Calculated properties

Rb3N (Pm-3m); CHGNet 0.3.0 (machine-learned potential); longitudinal speed of sound in a polycrystal: 2.398 km/s; transverse speed of sound in a polycrystal: 1.375 km/s; elastic Debye temperature: 121.4 K
MgPbSn2Se4 (magnesium lead tin selenide) (P2/m), strained +5.4% in shear between [100] and [010]; DFT (PBEsol); computed band gap: 0.00 eV
NiPt3Si8 (nickel platinum silicide) (Pm-3m); DFT (PBEsol); reflectance at 589 nm: 44.53 %; extinction coefficient at 193 nm: 2.255
GaBN2 (P3m1); HSEsol; computed smallest direct gap: 4.733 eV; hole mass (harmonic mean over directions): 0.690 m_e
MgCoIrSn intermetallic (F-43m), biaxial ε∥ = -3%, (110) plane; DFT (PBEsol); volume: 14.3 Å³ per atom
Y2Pt10In3Ga intermetallic (Amm2); r2SCAN meta-GGA; computed band gap: 0.00 eV
C10H12P2O4 (P-1), at 0.5 GPa; HSE06+D3; electron effective mass: 1.44 electron masses
BiKSTe (Cm); HSE06 hybrid DFT; formation energy: -0.66 eV per atom